{"formula": "SrNiH₃", "sg": "Pm3̄m, No. 221", "xc": "r²SCAN", "shear modulus μ [GPa]": 51, "modulus of elasticity [GPa]": 129}
{"formula": "CuScOSe", "sg": "P4/nmm, No. 129", "case": "temperature: 600, bands: hse06, doping: 21", "xc": "Boltzmann transport at a constant relaxation time (r²SCAN's bands fitted to HSE06's, with spin-orbit coupling)", "CRTA Seebeck coefficient α at a p-type doping level of 10²¹ cm⁻³ and 600 K [μV K⁻¹]": 135, "conductivity mass for p-type doping of 10²¹ cm⁻³ at 600 K [m_0]": 0.81, "Fermi surface complexity factor at a hole concentration of 10²¹ cm⁻³ and 600 K": 5.8, "p-type power factor maximised over carrier concentration at 600 K for a 10 fs scattering time [μW/(cm K²)]": 64.1, "doping-optimized p-type power factor along the most favorable axis at 600 K for a 10 fs scattering time [μW/(cm K²)]": 95.9, "ratio of the maximum p-type power factor along the best axis to the worst-axis power factor at the same carrier concentration and 600 K": 34.3}
{"formula": "Na₂SrCoO₄", "sg": "I4̄2m, No. 121", "xc": "r²SCAN+U", "E_form [eV per atom]": -1.78}
{"formula": "Rb₄NaLu₃Ta₂O₁₂", "sg": "P2₁, No. 4", "xc": "r²SCANh", "calculated band gap [eV]": 4.84}